Computed values

According to DFT (PBEsol), W₃MoSi₈ (#65) has a Debye temperature derived from elastic moduli of 645.5 K. At the DFT (PBE) level, CdZnGe₂O₆ (#146) shows a Debye temperature derived from elastic moduli of 393.6 K. At the DFT-LDA level, MgSn2Br6 (P-31m) shows a Debye temperature derived from elastic moduli of 170.1 K. At the DFT (PBEsol) level, ScCu₂AlO₄ (#12) shows a Debye temperature derived from elastic moduli of 518.8 K. At the SevenNet-l3i5 (machine-learned potential) level, BaSrTiSnO₆ (#216) shows a Debye temperature derived from elastic moduli of 537.4 K. At the MACE-MPA-0 (machine-learned potential) level, InSc₂AlO₆ (#8) shows a Debye temperature derived from elastic moduli of 478.2 K. According to PET-MAD-S 1.6 (machine-learned potential), Mg₂SeS (#8) has a Debye temperature derived from elastic moduli of 299.7 K. According to MACE-MPA-0 (machine-learned potential), In₅GaP₂As₄ (#6) has a Debye temperature derived from elastic moduli of 241.8 K.